{"compound": "Ac2CdBr8", "space_group": "No. 12", "method": "r2SCAN+rVV10", "calculated electronic band gap [eV]": 3.50}
{"compound": "In1.25Sc0.75O3", "space_group": "Ia-3", "system": "random alloy", "method": "DFT-HSE06", "calculated electronic band gap [eV]": 3.85}
{"compound": "CdSnSCl2", "space_group": "No. 63", "method": "r2SCAN+rVV10", "calculated electronic band gap [eV]": 2.83, "lab value": "CdSnSCl2 (orthorhombic): band gap 2.87 eV"}
{"compound": "La4V5Si4O22", "space_group": "P-1", "method": "r2SCAN+U", "calculated electronic band gap [eV]": 0.37}
{"compound": "Pr3AsS5Cl2", "space_group": "Cc", "method": "DFT-r2SCAN", "remark": "4f levels left out", "calculated electronic band gap [eV]": 2.55}
{"compound": "Hf(S1−xSex)2 (x = 0.111)", "space_group": "No. 164", "system": "random solid solution", "method": "DFT-HSE06", "calculated electronic band gap [eV]": 1.74}
{"compound": "(NixMg1−x)2GeO4 (x = 0.25)", "space_group": "No. 227", "system": "random solid solution", "method": "DFT-HSE06", "calculated electronic band gap [eV]": 4.49}
{"compound": "(InxSc1−x)2O3 (x = 0.104)", "space_group": "No. 206", "system": "random solid solution", "method": "DFT-HSE06", "calculated electronic band gap [eV]": 5.63}
{"compound": "Ta3SiC2", "space_group": "No. 194", "method": "DFT-r2SCAN", "calculated electronic band gap [eV]": 0.00}
{"compound": "CuGaxB1−xSe2 (x = 0.5)", "space_group": "No. 122", "system": "random solid solution", "method": "DFT-HSE06", "calculated electronic band gap [eV]": 1.99}
{"compound": "Ag3As0.5P0.5O4", "space_group": "No. 218", "system": "random solid solution", "method": "DFT-HSE06", "remark": "The cell didn't keep the structure that is given, since the atoms of one kind of site moved 0.28 Å together, so its values are those of a distorted form", "calculated electronic band gap [eV]": 1.70}
{"compound": "Ba4Zr3TiO12", "space_group": "No. 107", "method": "DFT-r2SCAN", "calculated electronic band gap [eV]": 3.10}